Computed values

Within r²SCAN, orthorhombic Hg₃MnSe₄ in Pmn2₁ is found to have a formation energy per atom of -0.42 eV atom⁻¹.

rhombohedral RbRuO₃ in R3̄ was studied in r²SCAN, where its cell volume per atom equals 15.7 Å3/atom.

cubic CoNiBe₂ in Fm3̄m was studied in r²SCAN, where its formation energy per atom equals -0.35 eV atom⁻¹.

orthorhombic Li₂ZnSiO₄ (lithium zinc silicate) in C222₁ was studied in r²SCAN, where its theoretical band gap equals 4.60 eV.

Within r²SCAN, orthorhombic CsCuBr₂ in Cmcm is found to have a net magnetic moment μ of 0.00 μB/atom.

Within PBEsol+DMFT at 600 K, paramagnetic, Sr3CaV4O12 in I4/mmm (double counting: following, kelvin: 600) is found to have a DMFT-calculated electronic gap of the paramagnet of 0.0 eV, a m*/m_DFT from DMFT of 1.6, a DMFT-calculated electronic heat capacity coefficient per f.u. of 32.7 mJ/(mol K²), a DMFT long-time local moment along one axis in the paramagnetic state, maximum over sites of 0.4 μ_B and a maximum DMFT instantaneous local moment √⟨m_z²⟩ of 1.57 μ_B.

orthorhombic HPO₃ in Pbcm was studied in r²SCAN+D4, where its D_calc equals 2.60 g/cc and its decomposition energy ΔEd (compound minus competing phases) equals -33 meV per atom. As measured, HPO3 (phase not stated) has a density of 2.17 g/cm³.

orthorhombic TmTi₃Bi₄ in Fmmm was studied in GGA-PBEsol, where its formation energy per atom equals -0.45 eV atom⁻¹.

Within r²SCAN, trigonal SrPbFe₄O₈ in P31m is found to have a maximum local magnetic moment of 3.46 μ_B, a spontaneous magnetization of 0.00 T and an energy of the lowest non-ferromagnetic order relative to the ferromagnetic state of -454 meV per magnetic atom.

Within r²SCAN, tetragonal NbSbO in P4/nmm is found to have a formation energy per atom of -1.23 eV atom⁻¹.

Within r²SCAN, Bi3O3(OH)F2 in P1 (no spin) is found to have a cell volume per atom of 14.5 Å3/atom.

Within r²SCAN, orthorhombic BiIrSe in Pca2₁ is found to have a D_calc of 12.47 g/cc, a decomposition energy ΔEd (compound minus competing phases) of 12 meV per atom and a cohesion energy of 4.29 eV atom⁻¹. Experiment gives BiIrSe (pyrite type, P213) a density of 12.82 g/cm³ (298 K, ordered, X-ray density).

Within PBEsol+DMFT at 600 K with U = 8.9 eV, perovskite LaNiO₃ in R3̄c (u: 8.9, double counting: following, kelvin: 600) is found to have a share of the density of states projected onto magnetic ions at the poorer gap edge in dynamical mean-field theory (0 if there is no gap or a wide band sets it) of 0.0 %.

Within r²SCAN, CaMn2N2 in Imm2 is found to have a D_calc of 3.98 g/cc and a cohesion energy of 4.24 eV atom⁻¹.

Within a learned potential, which relaxed it where DFT didn't, rhombohedral LaMn₆GaSn₅ in R3m is found to have a relaxed volume (MLIP only) of 19.66 Å3/atom, a ΔEf (MLIP-only relaxation) of -0.137 eV atom⁻¹ and an energy above the hull after geometry optimization with a machine-learning force field alone of 110 meV per atom.

Within r²SCAN, Sc6IrTe2 in P-62m is found to have a cell volume per atom of 22.1 Å3/atom.

Within r²SCAN+rVV10, cubic CaH₂ (calcium hydride) in Fm3̄m is found to have a D_calc of 1.78 g/cc, a decomposition energy ΔEd (compound minus competing phases) of 34 meV per atom and a cohesion energy of 2.96 eV atom⁻¹. As measured, CaH2 (Pnma) has a cohesive energy of 2.75 eV per atom. As measured, CaH2 (distorted PbCl2 type, Pnma) has a density of 1.9 g/cm³.

Within r²SCAN, monoclinic Ba₂SrMoO₆ in P2₁/c is found to have a cell volume per atom of 15.8 Å3/atom.

Within r²SCAN, tetragonal LaOsIrSi₂ in P4/nmm is found to have a net magnetic moment μ of 0.00 μB/atom.

N2S3O2·H2O in Cm was studied in r²SCAN+D4, where its net magnetic moment μ equals 0.00 μB/atom.

Within r²SCAN+rVV10, trigonal Al₃SbTe₆ in P31m is found to have a formation energy per atom of -0.37 eV atom⁻¹.

KLiO in C2/c was studied in HSE, where its net magnetic moment μ equals 0.00 μB/atom.

Within HSEsol, monoclinic BaZnOTe in P2₁/m is found to have a theoretical band gap of 2.97 eV.

monoclinic CsFeF₃ in C2/c was studied in r²SCAN (remark: the magnetic order is undecided), where its net magnetic moment μ equals 0.80 μB/atom. Experimentally, CsFeF3 (6H, P63/mmc) has a saturation moment per atom of 0.28 μB.